First-principles data

compound; case; method; remark; result
amorphous 2:1:2 indium-gallium-zinc oxide; "O atom (bonded to 3 In and 1 Zn; 3.95 Å from the defect) at an O vacancy holding two H (charge +2; as one H on metal and a hydroxyl; the missing O was bonded to 2 In and 2 Zn; nearest metals In at 2.2 Å, In at 2.6 Å, Zn at 2.7 Å, Zn at 3.0 Å and In at 3.8 Å)"; r²SCAN; "such values missed their lab check; a learned potential made the glass; the structure isn't a minimum in HSE06"; "¹⁷O QCC (C_Q) -1.42 MHz; electric field gradient asymmetry parameter 0.87"
amorphous InGaZnO4 (cooled at 3 K/ps); O atom (bonded to 3 Ga at 1.85 to 1.89 Å), defect-free, quenched sample 5; r2SCAN with semicore states; "such values missed their lab check; a learned potential made the glass"; ¹⁷O QCC (C_Q) 5.47 MHz
amorphous In-Ga mixed oxide with a molar In-to-Ga ratio of 1:1; "O atom (bonded to 4 In; 2.84 Å from the defect) at interstitial H (charge -1; as H on metal; nearest metals In at 1.9 Å, In at 2.3 Å, In at 2.7 Å, In at 3.2 Å and Ga at 3.4 Å)"; LAK on r2SCAN geometries; "such values missed their lab check; a learned potential made the glass; usually not the lowest form at this charge"; ¹⁷O QCC (C_Q) -1.44 MHz
amorphous 2:1:1 indium-gallium-zinc oxide; "O atom (neighbours Ga at 1.90 Å (which has 5 O), In at 2.05 Å (4 O), In at 2.20 Å (5 O), In at 2.38 Å (7 O); 2.59 Å from the defect) at an O vacancy holding one H (charge +1; as H on metal; the missing O was bonded to 3 In and 1 Zn; nearest metals Zn at 1.9 Å, In at 2.2 Å, In at 2.4 Å, In at 2.6 Å and In at 3.5 Å)"; LAK on r2SCAN geometries; "such values missed their lab check; a learned potential made the glass"; "¹⁷O QCC (C_Q) 3.01 MHz; electric field gradient asymmetry parameter 0.40"
amorphous In-Ga-Zn oxide (In:Ga:Zn = 3:1:1); "O atom (bonded to 2 In and 2 Zn; 2.59 Å from the defect) at an O vacancy holding one H (charge +1; as H on metal; the missing O was bonded to 2 In and 1 Zn; nearest metals In at 1.8 Å, Zn at 1.9 Å, In at 2.1 Å, In at 3.3 Å and Zn at 3.4 Å)"; LAK on r2SCAN geometries; "such values missed their lab check; a learned potential made the glass; includes a lasting rearrangement of the glass; the sign means little, as η is near 1"; ¹⁷O QCC (C_Q) -2.23 MHz
amorphous 1:3:2 indium-gallium-zinc oxide; "O atom (bonded to 3 Ga; 3.63 Å from the defect) at interstitial H (charge -1; as a hydroxyl; nearest metals Zn at 2.4 Å, In at 2.7 Å, In at 2.8 Å, Ga at 2.8 Å and Ga at 3.0 Å)"; HSE06 on r2SCAN geometries; "such values missed their lab check; a learned potential made the glass; it may ionize in a larger cell; metals trap two of the electrons, and in HSE06 such forms are almost never as stable as charge +1"; ¹⁷O QCC (C_Q) 4.14 MHz
amorphous In-Ga-Zn oxide (In:Ga:Zn = 5:1:6); "O atom (bonded to 1 Ga and 3 Zn; 3.99 Å from the defect) at an O vacancy holding one H (charge -1; as H on metal; the missing O was bonded to 1 In, 1 Ga and 2 Zn; nearest metals Zn at 2.0 Å, In at 2.1 Å, Zn at 2.3 Å, Ga at 2.4 Å and Zn at 2.9 Å)"; HSE06 on r2SCAN geometries; "such values missed their lab check; a learned potential made the glass; it may ionize in a larger cell; metals trap two of the electrons, and in HSE06 such forms are almost never as stable as charge +1"; ¹⁷O QCC (C_Q) 4.70 MHz
amorphous 2:2:1 indium-gallium-zinc oxide; O atom (bonded to 3 Ga at 1.84 to 1.96 Å), undefected host, quenched structure no. 1; r²SCAN; "such values missed their lab check; a learned potential made the glass"; "¹⁷O QCC (C_Q) 5.16 MHz; electric field gradient asymmetry parameter 0.47"
amorphous 4:1:1 indium-gallium-zinc oxide; "O atom (bonded to 2 In and 1 Ga; 2.81 Å from the defect) at an O vacancy (charge 0; the missing O was bonded to 2 In and 2 Ga; nearest metals Ga at 1.5 Å, Ga at 1.7 Å, In at 2.3 Å, In at 2.4 Å and Ga at 3.4 Å)"; LAK on r2SCAN geometries; "such values missed their lab check; a learned potential made the glass; the structure isn't a minimum in HSE06"; ¹⁷O QCC (C_Q) 3.81 MHz
amorphous 1:2:1 indium-gallium-zinc oxide; O atom (bonded to 2 Ga and 2 Zn at 1.88 to 2.03 Å), undefected host, quenched structure no. 1; HSE06 on r2SCAN geometries; "such values missed their lab check; a learned potential made the glass; the sign means little, as η is near 1"; ¹⁷O QCC (C_Q) -2.10 MHz
amorphous 4:2:3 indium-gallium-zinc oxide; "O atom (bonded to 1 In, 2 Ga and 1 Zn; 2.92 Å from the defect) at an O vacancy holding two H (charge 0; as two H on metals; the missing O was bonded to 3 In; nearest metals In at 2.0 Å, In at 2.2 Å, In at 2.3 Å, Ga at 3.0 Å and Zn at 3.1 Å)"; r²SCAN; "such values missed their lab check; a learned potential made the glass"; "¹⁷O QCC (C_Q) 2.02 MHz; electric field gradient asymmetry parameter 0.80"
amorphous In-Ga-Zn oxide (In:Ga:Zn = 1:1:2); O atom (bonded to 1 In and 2 Ga at 1.84 to 2.15 Å), defect-free, quenched sample 6; r²SCAN; "such values missed their lab check; a learned potential made the glass"; "¹⁷O QCC (C_Q) -4.07 MHz; electric field gradient asymmetry parameter 0.51"
amorphous 3:1:2 indium-gallium-zinc oxide; "O atom (of a hydroxyl; neighbours In at 2.21 Å (which has 5 O), In at 2.26 Å (6 O), In at 2.37 Å (6 O); H at 0.966 Å; 0.97 Å from the defect) at interstitial H (charge +1; as a hydroxyl; nearest metals Ga at 2.7 Å, In at 2.8 Å, In at 2.8 Å, In at 2.8 Å and Zn at 2.9 Å)"; LAK on r2SCAN geometries; "such values missed their lab check; a learned potential made the glass; includes a lasting rearrangement of the glass"; "¹⁷O QCC (C_Q) -7.15 MHz; electric field gradient asymmetry parameter 0.16"
amorphous In-Zn mixed oxide with a molar In-to-Zn ratio of 1:1; "O atom (bonded to 3 In and 2 Zn; to 2 In and 2 Zn without the defect; 3.41 Å from the defect) at an O vacancy holding one H (charge +1; as H on metal; the missing O was bonded to 4 In; nearest metals In at 2.1 Å, In at 2.2 Å, In at 2.2 Å, In at 2.4 Å and Zn at 3.5 Å)"; r²SCAN; "such values missed their lab check; a learned potential made the glass"; "¹⁷O QCC (C_Q) -2.20 MHz; electric field gradient asymmetry parameter 0.74"
amorphous In-Ga mixed oxide with a molar In-to-Ga ratio of 3:1; "O atom (bonded to 2 In and 1 Ga; 2.70 Å from the defect) at an O vacancy holding two H (charge 0; as two H on metals; the missing O was bonded to 2 In and 2 Ga; nearest metals Ga at 2.1 Å, In at 2.1 Å, Ga at 2.2 Å, In at 2.5 Å and Ga at 3.3 Å)"; LAK on r2SCAN geometries; "such values missed their lab check; a learned potential made the glass"; ¹⁷O QCC (C_Q) 4.18 MHz
amorphous 3:2:1 indium-gallium-zinc oxide; O atom (bonded to 2 In and 2 Ga at 1.88 to 2.24 Å), undefected host, quenched structure no. 2; r2SCAN with semicore states; "such values missed their lab check; a learned potential made the glass; the sign means little, as η is near 1"; ¹⁷O QCC (C_Q) -2.94 MHz
amorphous In-Ga-Zn oxide (In:Ga:Zn = 5:1:3); "O atom (bonded to 2 In and 2 Zn; 3.03 Å from the defect) at an O vacancy (charge +2; the missing O was bonded to 2 In, 1 Ga and 1 Zn; nearest metals In at 2.3 Å, In at 2.3 Å, Zn at 2.5 Å, Ga at 2.9 Å and In at 3.3 Å)"; LAK on r2SCAN geometries; "such values missed their lab check; a learned potential made the glass; the structure isn't a minimum in HSE06; includes a lasting rearrangement of the glass"; ¹⁷O QCC (C_Q) 1.58 MHz
amorphous 2:1:3 indium-gallium-zinc oxide; "O atom (bonded to 2 In and 2 Zn; 3.02 Å from the defect) at an O vacancy holding one H (charge +1; as H on metal; the missing O was bonded to 2 In and 2 Zn; nearest metals In at 1.9 Å, Zn at 1.9 Å, In at 2.4 Å, Zn at 2.4 Å and Zn at 3.7 Å)"; HSE06 on r2SCAN geometries; "such values missed their lab check; a learned potential made the glass"; ¹⁷O QCC (C_Q) -2.70 MHz
Ga2O3 (amorphous); O atom (bonded to 3 Ga at 1.87 to 1.99 Å), undefected host, quenched structure no. 3; r²SCAN; "such values missed their lab check; a learned potential made the glass"; "¹⁷O QCC (C_Q) 4.59 MHz; electric field gradient asymmetry parameter 0.34"
amorphous In-Ga oxide (In:Ga = 1:5); "O atom (bonded to 2 In and 1 Ga; 2.82 Å from the defect) at interstitial H (charge -1; as H on metal; nearest metals Ga at 1.7 Å, In at 2.3 Å, Ga at 2.5 Å, In at 2.8 Å and In at 3.1 Å)"; r²SCAN; "such values missed their lab check; a learned potential made the glass; usually not the lowest form at this charge"; "¹⁷O QCC (C_Q) 5.10 MHz; electric field gradient asymmetry parameter 0.56"
amorphous Ga-Zn mixed oxide with a molar Ga-to-Zn ratio of 5:1; "O atom (bonded to 3 Ga; 3.27 Å from the defect) at an O vacancy (charge 0; the missing O was bonded to 3 Ga; nearest metals Ga at 1.6 Å, Ga at 1.6 Å, Ga at 2.3 Å, Ga at 3.3 Å and Ga at 3.7 Å)"; LAK on r2SCAN geometries; "such values missed their lab check; a learned potential made the glass"; ¹⁷O QCC (C_Q) 5.75 MHz
In2O3 (amorphous); "O atom (bonded to 3 In; to 4 In without the defect; 3.05 Å from the defect) at interstitial H (charge -1; as a hydroxyl; nearest metals In at 2.6 Å, In at 2.7 Å, In at 2.8 Å, In at 2.9 Å and In at 2.9 Å)"; LAK on r2SCAN geometries; "such values missed their lab check; a learned potential made the glass; it may ionize in a larger cell; metals trap two of the electrons, and in HSE06 such forms are almost never as stable as charge +1; includes a lasting rearrangement of the glass"; ¹⁷O QCC (C_Q) 3.77 MHz
amorphous In-Zn mixed oxide with a molar In-to-Zn ratio of 1:3; "O atom (bonded to 3 In and 1 Zn; 3.74 Å from the defect) at an O vacancy holding one H (charge +1; as H on metal; the missing O was bonded to 3 In and 1 Zn; nearest metals Zn at 2.0 Å, In at 2.1 Å, In at 2.2 Å, In at 2.7 Å and Zn at 2.8 Å)"; LAK on r2SCAN geometries; "such values missed their lab check; a learned potential made the glass"; ¹⁷O QCC (C_Q) -1.48 MHz
amorphous In-Zn mixed oxide with a molar In-to-Zn ratio of 1:5; "O atom (bonded to 1 In and 3 Zn; 2.47 Å from the defect) at interstitial H (charge +1; as a hydroxyl; nearest metals Zn at 2.4 Å, Zn at 2.4 Å, Zn at 2.6 Å, Zn at 2.7 Å and Zn at 2.7 Å)"; LAK on r2SCAN geometries; "such values missed their lab check; a learned potential made the glass"; ¹⁷O QCC (C_Q) 2.89 MHz